DFT results

formula	space group	functional	ε_1 at 633 nm	ε″(633 nm)
TaCo₄Au	F-43m	DFT-r2SCAN	-1.0	23